LAK on r2SCAN geometries run on amorphous InGaZnO4 cooled from the melt at 270 K/ps, O atom (bonded to 2 Ga and 1 Zn; 3.98 Å from the defect) at interstitial H (charge -1; as a hydroxyl; nearest metals Ga at 2.2 Å, Ga at 2.3 Å, Ga at 2.6 Å, Zn at 2.7 Å and Ga at 2.8 Å) (remark: such values missed their lab check; a learned potential made the glass; metals trap two of the electrons, and in HSE06 such forms are almost never as stable as charge +1; includes a lasting rearrangement of the glass) finished: ¹⁷O NMR quadrupolar coupling parameter C_Q = 4.64 MHz